Calculated properties

calcium rhodium iridium boride Ca₂Rh₃Ir₃B₄ [P2/m] by r2SCAN -> density 10.63 g/cm³, ΔE vs. competing phases 11 meV/atom, atomisation energy per atom 6.21 eV atom⁻¹, electronic density of states at the Fermi level N(EF) 0.17 per eV per atom